{"formula": "ordered CdS0.5Se0.25Te0.25", "sg": "Pmmm", "xc": "LDA", "remark": "doubtful", "density of states within about 0.2 eV of the Fermi level [states/eV per atom]": 0.192}
{"formula": "CaHfNi4Si4", "sg": "C2/m", "case": "+2% uniaxial strain along [100]", "xc": "PBE", "density of states within about 0.2 eV of the Fermi level [states/eV per atom]": 0.650}
{"formula": "HgIn", "sg": "R-3m", "case": "+2.4% biaxial strain in the (0001) plane, other dimensions held", "xc": "LDA+SOC", "density of states within about 0.2 eV of the Fermi level [states/eV per atom]": 0.458, "mean Fermi velocity [10⁵ m/s]": 11.59}
{"formula": "TiVN2", "sg": "Pmm2", "xc": "WC", "density of states within about 0.2 eV of the Fermi level [states/eV per atom]": 0.790, "mean Fermi velocity [10⁵ m/s]": 2.136}
{"formula": "AgOsCa2O6", "sg": "Fm-3m", "xc": "rVV10", "density of states within about 0.2 eV of the Fermi level [states/eV per atom]": 0.762, "spin polarisation near the Fermi level [%]": 65.49, "largest spin moment on one atom [μB]": 0.580}
{"formula": "Sr2RuSnO6", "sg": "P4/mmm", "case": "at 2 GPa", "xc": "SCAN", "remark": "not the ground state", "density of states within about 0.2 eV of the Fermi level [states/eV per atom]": 0.187}
{"formula": "MnCoNi2", "sg": "Pmmm", "case": "+1.5% uniaxial strain along [010]", "xc": "r2SCAN", "density of states within about 0.2 eV of the Fermi level [states/eV per atom]": 0.552, "mean Fermi velocity [10⁵ m/s]": 4.157, "spin polarisation near the Fermi level [%]": -46.23, "largest spin moment on one atom [μB]": 3.616}
{"formula": "SbTe4", "sg": "P4/mcc", "xc": "LDA+SOC", "remark": "doubtful", "density of states within about 0.2 eV of the Fermi level [states/eV per atom]": 0.370}
{"formula": "ThCr2Si2-type LaCo2Si2", "sg": "I4/mmm", "xc": "revPBE", "density of states within about 0.2 eV of the Fermi level [states/eV per atom]": 0.818}
{"formula": "ScVMo2", "sg": "P2/m", "case": "+3% biaxial strain in the (010) plane", "xc": "optB88-vdW", "density of states within about 0.2 eV of the Fermi level [states/eV per atom]": 1.012, "mean Fermi velocity [10⁵ m/s]": 3.750}
{"formula": "WPdGe", "sg": "P4/nmm", "xc": "LDA", "density of states within about 0.2 eV of the Fermi level [states/eV per atom]": 0.620}
{"formula": "VTaGe2", "sg": "R-3m", "xc": "TPSS", "density of states within about 0.2 eV of the Fermi level [states/eV per atom]": 1.050, "mean Fermi velocity [10⁵ m/s]": 2.149, "spin polarisation near the Fermi level [%]": 41.99, "largest spin moment on one atom [μB]": 1.193}